First-principles data

1. splitting of the Zr–N bond of Zr(OH)3-NHZr(OH)3 (a molecular model of the oxidised surface of zirconium nitride) on reaction with HF in water, 3 extra explicit H2O, [etchant] = 1 M, incoming ligand coordinates to the metal first: ωB97M-V/SMD//B3LYP-D4 (remark: this method missed its lab check; no saddle was found, so a constrained structure stands in for it; includes the metal's uptake of water; the metal may hold too few waters; forms with a further bridge, which can be much lower, were left out) ΔE(TS2, Zr–N cleavage) relative to separated reactants -190.8 kJ mol⁻¹
2. splitting of the SiF2-Si bond by HF2⁻ at a (100)-type edge atom of a water-solvated ten-atom silicon cage with dangling bonds saturated by hydrogen, 3 extra explicit H2O, [etchant] = 1 M, associative pathway: ωB97M-V/SMD//B3LYP-D4 (remark: this method missed its lab check; no saddle was found, so a constrained structure stands in for it) electronic energy at the second saddle point (breaking Si···Si bond) with the separated reactants taken as zero -21.8 kJ mol⁻¹